- Mg8PtCu2 in C2/m: r2SCAN average Mg Bader charge 1.42 e, average Pt Bader charge -4.45 e, average Cu Bader charge -3.47 e
- Ca2ScPd4Sn3 in P-4m2: r2SCAN ε″ (interband, 3 eV) 7.4, ε″ (interband, 5 eV) 6.5
- Ba2YCoO5 in P21: r2SCAN+U shortest Co–O bond length 1.77 Å, shortest Y–O bond length 2.16 Å, shortest Ba–O bond length 2.68 Å
- Sc4Mg3Zr in P4/mmm: r2SCAN B0 55 GPa
- BiSnSe in P3m1: r2SCAN+rVV10 E_form -0.26 eV/atom
- Sr3SbSe4 in I4/mmm: r2SCAN+rVV10 E_form -1.75 eV/atom
- La2GeO4Se in Pbcm: r2SCAN conduction-band effective mass along a 5.3 mₑ, effective mass of electrons along the crystallographic c axis 5.5 mₑ, electron mass parallel to the b-axis 8.2 mₑ
- GdMnGe2O7 in Cmme: r2SCAN+U pressure derivative of the band gap 38.8 meV/GPa, calculated dE_g/d ln V -5.70 eV, calculated rate of change of the minimum vertical gap with the natural logarithm of volume -6.31 eV, slope of ln(magnetic moment) vs. ln(volume) 0.09, B 147 GPa
- TaWO6 in Fm-3m: r2SCAN μ_0M_s 0.10 T, Fermi-level spin polarization -99 %
- SrCu2Ge2 in P4/nmm: r2SCAN calculated band gap 0.00 eV
- ThAs2 in Pnma: r2SCAN elastic modulus c44 48.7 GPa, elastic modulus c55 60.7 GPa, elastic modulus c66 80.5 GPa
- ZrFeCoSi2 in I-4m2: r2SCAN ε″ (interband, 3 eV) 13, ε″ (interband, 5 eV) 8.5
- SrPdGa2Ge in Imm2: r2SCAN perceptual lightness L* 78, color coordinate a* 0.00, b* value -1, C*ab 1
- V6MoAl in Amm2: r2SCAN zz component of the Mo electric-field-gradient tensor in its principal axis system -3.87 ×10²¹ V/m², (Vxx − Vyy)/Vzz at the Mo site 0.66, abs(CQ) for Mo 2.06 MHz, highest-frequency Mo NQR line 0.576 MHz, zz component of the Al electric-field-gradient tensor in its principal axis system -0.68 ×10²¹ V/m², (Vxx − Vyy)/Vzz at the Al site 0.40
- FeGaGe in Fddd: r2SCAN B0 106 GPa
- Hf3Pd2Zn3 in P-62m: r2SCAN plasma energy 4.01 eV, rms band velocity at the Fermi level 3.89 ×10⁵ m/s, resistivity–mean free path product (ρλ) 12.6 ×10⁻¹⁶ Ω m², lowest Drude plasma frequency 3.08 eV, maximum plasma frequency 5.40 eV, ρ × λ (best axis) 7.06 ×10⁻¹⁶ Ω m²
- TiBrCl2 in Amm2: HSE06 size of the largest magnetic moment inside any titanium atomic sphere 0.73 μ_B
- CaMgBi in I4/mmm: r2SCAN+rVV10 volume per atom 27.9 Å3/atom
- Ca2Pd4AlSn3 in P-4m2: r2SCAN D(EF) with spin-orbit interaction 0.51 per eV per atom
- ScPu2Br6 in C2/m: r2SCAN+rVV10 electron band mass 11.00 mₑ
- Sc5GeBi4 in I4/m: r2SCAN+rVV10 Fermi-level density of states 0.22 per eV per atom
- MgFe2O4 in Fd-3m: r2SCAN+U Fe 3d orbital occupancy per atom 5.6, mean energy of the filled iron 3d states measured from the valence band edge -5.83 eV, O 2p orbital occupancy per atom 5.3, mean energy of the filled oxygen 2p states measured from the valence band edge -2.85 eV
- HgGeI4 in C2/m: r2SCAN+rVV10 volume per atom 35.8 Å3/atom
- Na2Pd(SO4)2 in P-1: r2SCAN shifted to the HSE06 gap n (λ = 589 nm, E at 20° to c) 1.56, index of refraction at 589 nm along a principal axis tilted 28° from b 1.73, refractive index for 589 nm light polarised at an angle of 25° to the a-axis 1.77